AlN [F-43m] by r2SCAN+rVV10 → calculated density 3.27 g/cm3, formation energy with respect to competing phases 25 meV/atom, crystal binding energy relative to isolated atoms 5.92 eV/atom; vs observed: AlN (P63mc): density = 3.255 g/cm³ (ceramic, 98-99.8% purity), cohesive energy = 5.76 eV per atom (heats of formation)